Task: estimate the HSE06 hybrid DFT result for the (010) surface of Mg3S2Se (Immm) (13.2 Å film).
Answer: avg. NN distance r_NN 2.584 Å, z_max − z_min of the slab's atomic positions 10.91 Å and shortest interatomic distance 2.513 Å

Q: What does HSE06 hybrid DFT give for the (100) surface of Nb3WMo2 (Cmmm) (6.8 Å film) (remark: doubtful: the cells may differ in a second way, such as a distortion that only some of them made, so their differences needn't come from the stated change)?
A: The WF is 4.70 eV.

Q: What does DFT (PBEsol) give for a neutral missing Cu atom (9-fold site) in AlCu3La3 (P21/m, monoclinic) (28-atom host supercell, chemical potentials taken from the elemental phases)?
A: The formation energy E_f is 0.82 eV.

Q: What does SCAN give for a neutral Mg antisite on the Ni site in Ni3Mg2Si Laves phase (24-atom host supercell, chemical potentials taken from the elemental phases) (remark: doubtful: it includes the strain energy of another functional's geometry)?
A: The formation energy E_f is 1.56 eV.

Task: estimate the DFT (PBEsol) result for Ga6P5Sb(010) surface (Cm, monoclinic) (11.7-Å-thick slab).
Answer: calculated E_g^dir 0.742 eV

Q: What does DFT (PBEsol) give for the (11-20) surface of Ni2In2Bi (P3m1) (8.8 Å film)?
A: The density of states within about 0.2 eV of the Fermi energy is 0.510 states/eV per atom.

Task: estimate the r2SCAN meta-GGA result for a neutral missing N atom (site 1 of 4) in AlGaZn3N4 (Cc, monoclinic) (periodic cell with 36 atoms).
Answer: total spin magnetic moment of the cell 1 μ_B and largest local magnetic moment (spin contribution) 0.044 μ_B

Q: What does MACE-MPA-0 (machine-learned potential) give for Al3Fe3Mn2 (Immm, orthorhombic)?
A: The incompressibility is 143 GPa.

Task: estimate the r2SCAN meta-GGA result for a neutral Zn vacancy in YRh2Zn3 (P6/mmm) (36-atom cell, from the pure elements).
Answer: formation energy E_f 1.96 eV

Q: What does SevenNet-l3i5 (machine-learned potential) give for Ti2Ta5 (I4/mmm)?
A: The volume per atom is 17.9 Å³ per atom.

Q: What does optB88-vdW give for substitutional Se on the Al site in zinc aluminate spinel (Fd-3m, cubic) (1/16 substitution) (remark: doubtful: it includes the strain energy of another functional's geometry)?
A: The energy of substitution is 10.23 eV.

Task: estimate the DFT (PBEsol) result for Cu5Ti (F-43m, cubic) (remark: doubtful: the average over energy may be far from the value at the Fermi level itself, and can even change the other way).
Answer: density of states within about 0.4 eV of the Fermi energy 0.598 states/eV per atom

Task: estimate the r2SCAN meta-GGA result for a neutral missing Ba atom (site 2 of 2) in NiPtBa2 (R3m, rhombohedral) (28-atom host supercell, chemical potentials taken from the elemental phases).
Answer: formation energy E_f 2.09 eV

Task: estimate the HSE06 hybrid DFT result for Mo substituting for Ta in Ba3MgTa2O9 (P-3m1) (1 in 6).
Answer: calculated largest spacing between adjacent energy levels near the Fermi level 2.110 eV, calculated energy separation between the highest filled and lowest empty states 1.782 eV and total spin magnetic moment of the cell 1 μ_B

Q: What does MS-B86bl give for a neutral Pd antisite on the Ga site (site 3 of 3) in Ga4AuPd3Ca2 (P-4m2, tetragonal) (30-atom host supercell, chemical potentials taken from the elemental phases) (remark: doubtful: it includes the strain energy of another functional's geometry)?
A: The formation energy E_f is 0.70 eV.

Task: estimate the DFT (PBEsol) result for ZnHf5 (Cmmm, orthorhombic).
Answer: density of states within about 0.4 eV of the Fermi energy 1.016 states/eV per atom